Simulation summary

When Fe7Ni2 (space group No. 164) is calculated with r2SCAN-L, the net spin moment is 2.24 μB per atom.
When the Ag5Cu4(10-10) surface (space group No. 157) (4.1 Å thick film) is calculated with MEAM (force field), the E_surf is 0.98 J/m².
We ran PBEsol on the neutral cobalt vacancy in L10 CoNi (space group No. 123) (32-atom simulation cell) and found that its average DOS within approximately ±0.4 eV of the Fermi level is 1.174 states/eV per atom, its spin polarization ratio near the Fermi energy is -67.92 %, its total spin moment m_s of the cell is 35.78 μ_B and its largest single-site spin moment (m_max) is 1.729 μ_B.
When the (110) surface of AgCu6 (space group Immm) (4.2 Å film) is calculated with PET-OMAD-S (machine-learned potential), the E_surf is 1.48 J/m².
We ran r2SCAN on TiRu3RhAl3 (space group No. 99) and found that its unit-cell edge length a is 3.015 Å, its cell length c is 11.96 Å, its ρ is 8.170 g cm⁻³, its average nearest-neighbor distance is 2.576 Å and its minimum atomic pair distance r_min is 2.552 Å.
We ran DD-RSH-CAM on substitutional palladium on the germanium site in GeBi2Te4 (space group No. 166) (1 out of 4) and found that its computed highest occupied to lowest unoccupied eigenvalue gap is 0.273 eV, its total spin moment m_s of the cell is 2 μ_B and its largest single-site spin moment (m_max) is 0.723 μ_B.
When TaIr2Ga (space group No. 139) is calculated with r2SCAN, the unit-cell edge length a is 4.028 Å, the cell length c is 7.416 Å, the ρ is 17.54 g cm⁻³, the average nearest-neighbor distance is 2.737 Å and the minimum atomic pair distance r_min is 2.737 Å.
We ran r2SCAN+rVV10 on the AlB5N6(100) surface (space group No. 5) (11.9 Å thick film) and found that its ionization energy is 7.13 eV.
When Pt substituting for Mo in A15 Mo3Ge (space group Pm-3n) (1 in 24) is calculated with vdW-DF3-opt2 (remark: doubtful: it includes the strain energy of another functional's geometry), the substitutional energy is 1.22 eV.
When S substituting for Te (site 2 of 2) in La4GeTe3 (space group Cmmm) (1 in 12) is calculated with r2SCAN, the unit-cell edge length a is 9.125 Å, the cell parameter along the b axis is 12.84 Å, the cell length c is 4.513 Å, the average bond length at the dopant site (6 nearest neighbors) is 3.040 Å and the relative variation of the volume per atom is -1.779 %.
We ran HSE06 on substitutional indium on the zirconium site in Pb3Zr2TiO9 (space group No. 8) (1 out of 6) and found that its computed maximum bandgap in the neighbourhood of the Fermi energy is 3.482 eV and its computed highest occupied to lowest unoccupied eigenvalue gap is 0.000 eV.
We ran PET-MAD-S 1.6 (machine-learned potential) on Sn2Ge8Se5STe4 (space group No. 38) and found that its frequency of the highest optical mode at Γ in the computed cell is 229.1 cm^-1.
We ran HSE06 on In substituting for Cd (next to 4 Te) in Cd3Hg2Se2Te3 (space group Cm) (1 in 9) and found that its computed highest occupied to lowest unoccupied eigenvalue gap is 0.000 eV.
When MnFeCu2Te4 (space group No. 111) is calculated with PBEsol (remark: not the ground state), the net spin moment is 0.64 μB per atom.
Measurements on PbFe0.5Nb0.5O3 (alloy, rhombohedral perovskite, R3) find an ordered moment of 0.8 μB (polycrystal, for Fe, 77 K, neutron diffraction). We ran HSE12s on Pb2FeNbO6 (space group No. 139) (remark: not the ground state) and found that its largest single-site spin moment (m_max) is 4.295 μ_B.
We ran r2SCAN on substitutional bismuth on the tin site in SnTi3O7 (space group No. 11) (1 out of 4) (remark: doubtful: the moment doesn't fit the electron count, so bands are partly filled on this k-mesh) and found that its total spin moment m_s of the cell is 0.880 μ_B and its largest single-site spin moment (m_max) is 0.107 μ_B.
When the Rb2AuCl(10-10) surface (space group No. 166) (6.8 Å thick film) is calculated with HSE06, the computed minimum direct band gap is 1.848 eV.
When Pd3PtNi6 (space group No. 6) is calculated with MACE-MPA-0 (machine-learned potential), the Hill shear modulus is 64.31 GPa, the Young's modulus (Voigt–Reuss–Hill average) is 173.2 GPa, the frequency of the highest optical mode at Γ in the computed cell is 242.8 cm^-1, the mixing enthalpy with respect to Pm Pt2Ni3 and Pm Pd2Ni3 is 5.831 meV per atom, the Voigt-Reuss-Hill Poisson ratio ν_VRH is 0.347 and the v_L (polycrystal) is 4.955 km/s.
We ran HSE06 on substitutional aluminum on the nickel site in NbNi2 (space group No. 227) (1 out of 16) and found that its average DOS within approximately ±0.4 eV of the Fermi level is 0.954 states/eV per atom.
We ran PBEsol on the neutral gallium vacancy (site 2 of 3) in Ir6CoGa5 (space group No. 71) (pure-element reservoirs, 24-atom supercell) and found that its defect formation enthalpy ΔH_f is 1.62 eV.
When Ti2Co3Al (space group No. 65) is calculated with PBEsol, the formation enthalpy is -0.51 eV atom⁻¹.
When LaRu2Ge2 (space group No. 139) is calculated with r2SCAN, the mean atomic volume is 18.8 Å3/atom.
When ScMnRuSi2 (space group I-4m2) is calculated with PBEsol (remark: without LO-TO splitting), the highest optical phonon frequency at Γ is 477 cm^-1.
We ran HSE06 on substitutional indium on the boron site (next to 1 F and 3 O) in BiB2O4F (space group No. 145) (1 out of 6) and found that its average bond length at the dopant site (4 nearest neighbors) is 2.058 Å and its relative variation of the volume per atom is 12.20 %.